First-principles data

Task: estimate the SCAN+rVV10 result for the point defect V_Mg^{×} in Mg2RuGa3 (R-3m) (24-atom cell).
Answer: electronic density of states near the Fermi level (within about 0.4 eV) 0.381 states/eV per atom

Task: estimate the HSE result for Ba4Sr3CaTe8 (R-3m).
Answer: calculated energy band gap 2.3 eV

Q: What does r²SCAN give for a (110) slab of SnCoGe (F-43m) (14.5 Å film) (remark: doubtful: the k-mesh, or the interpolation on it, may be too coarse)?
A: The electronic density of states near the Fermi level (within about 0.2 eV) is 0.591 states/eV per atom.

Q: What does GW (G0W0@r2SCAN) give for a neutral H interstitial in Na3POS3 (Cmc21) (32-atom cell)?
A: The calculated occupied-unoccupied gap is 2.284 eV.

Task: estimate the optB88-vdW result for the point defect Sb_Si in Cr3Si-type Nb3Si (1 in 8).
Answer: electronic density of states near the Fermi level (within about 0.4 eV) 1.071 states/eV per atom

Q: What does r2SCAN+SOC give for the point defect Zn_Pt^{×} in NbRhPtZn (I-4m2) (32-atom cell)?
A: The electronic density of states near the Fermi level (within about 0.4 eV) is 0.450 states/eV per atom.

Task: estimate the HSE result for a (110) slab of Au2Al (Fm-3m) (12.7 Å film) (remark: doubtful: it includes the strain energy of another functional's geometry).
Answer: surface energy σ 0.9 J/m2

Q: What does rMS-RPBEl give for In3GeO6 (Cmc21)?
A: The electronic density of states near the Fermi level (within about 0.4 eV) is 0.108 states/eV per atom.

Q: What does SevenNet-0 (machine-learned potential) give for Sc substituting for Ti in Ti2GaC MAX phase (P63/mmc) (1 in 16)?
A: The substitution energy E_sub is 0.6 eV.

Task: estimate the LAK result for the point defect Si_Nb^{×} in NbWGeSi3 (P4mm) (24-atom cell, from the pure elements) (remark: doubtful: it includes the strain energy of another functional's geometry).
Answer: ΔEf 5.0 eV

Task: estimate the WC result for the (100) surface of RbMgSb (P4/nmm) (21.8 Å film).
Answer: valence band maximum below the vacuum level 3.4 eV

Q: What does GGA-PBEsol give for the point defect V_Ba^{×} in BaMgPdZn (R3m) (32-atom cell)?
A: The electronic density of states near the Fermi level (within about 0.4 eV) is 0.525 states/eV per atom.

Q: What does MGGAC give for Ta3VS10 (Pm)?
A: The calculated energy band gap is 1.1 eV.

Q: What does EV93 give for a (010) slab of PbS (P2_1/m) (4.0 Å film)?
A: The CBM depth below vacuum is 2.6 eV.
Experimentally, PbS (Fm-3m) has an electron affinity of 4.6 eV (300 K).

Task: estimate the DFT-LDA result for TiCoPtAl (I-4m2).
Answer: electronic density of states near the Fermi level (within about 0.4 eV) 0.664 states/eV per atom

Task: estimate the HSE result for a (11-20) slab of NiSnBi (R-3m) (4.2 Å film) (remark: doubtful).
Answer: CBM depth below vacuum 4.1 eV